Simulation summary

DFT-r2SCAN run on SiO2 (P3121), α-quartz type, equibiaxial tensile strain in the (11-20) plane, relaxed along the plane normal finished: separation of the silicon–oxygen neighbours most extended by the load when biaxially strained by 6% = 1.626 Å, separation of the silicon–oxygen neighbours most extended by the load when biaxially strained by 6.5% = 1.629 Å, separation of the silicon–oxygen neighbours most extended by the load when biaxially strained by 7% = 1.633 Å, separation of the silicon–oxygen neighbours most extended by the load when biaxially strained by 8% = 1.639 Å, separation of the silicon–oxygen neighbours most extended by the load when biaxially strained by 10% = 1.654 Å, separation of the silicon–oxygen neighbours most extended by the load when biaxially strained by 12% = 1.670 Å